Computed values

## α-cristobalite SiO2(101) with 4.9 single silanols per nm², etch step (*NH)SiF(CH3)2 + HF(g) → *NH2 + SiF2(CH3)2(g) (HF breaking the last Si-N back bond), 1.63 nm² cell
HSE06-D3(BJ)//r2SCAN+rVV10 with a CCSD(T) cluster correction results
remark: r2SCAN+rVV10 missed its lab check on barriers
activation barrier (from the adsorbed state): 0.73 eV
transition-state energy (relative to the separated reactants): 0.44 eV
reverse barrier (from the adsorbed products): 1.40 eV

## H-covered Ge(111) with one adatom bound to each topmost Ge, etch step (*Ge)SiH2F → *GeF + SiH2(g) (SiH2 leaving), 1.25 nm² cell
HSE06-D3(BJ)//r2SCAN+rVV10 results
remark: r2SCAN+rVV10 missed its lab check on barriers; a lower path may exist; other bonds change too; the products lie above the transition state; the saddle covers only part of the step
activation barrier: 2.85 eV
overall barrier (largest rise from any state to a later one, desorption included): 3.88 eV